Computed values

When O-vacancy defect near the interface of an amorphous La$_2$O$_3$ film on amorphous HfO$_2$ (d = 2.2 Å from interface 2 into a-HfO$_2$, local coordination 4 × Hf) is calculated with r²SCAN (remark: one site in one model; the glass itself may hold the carrier; the same calculation in HSE06 missed its lab check), the (0/-2) charge transition level above the a-La$_2$O$_3$ VBM is 3.34 eV.
We ran HISS on O-deficient site (V_O) with 2 H added, close to the a-La$_2$O$_3$/a-SiO$_2$ interface (0.5 angstroms inside the La$_2$O$_3$ (amorphous) from interface 1) (remark: one site in one model; a metastable level in HSE06; the passivant doesn't stay bonded at the defect; includes a wider rearrangement of the stack; an unsure charge correction; the same calculation in HSE06 missed its lab check) and found that its (+4/+3) charge transition level above the a-La$_2$O$_3$ VBM is 4.07 eV and its (+3/+2) charge transition level above the a-La$_2$O$_3$ VBM is 1.76 eV.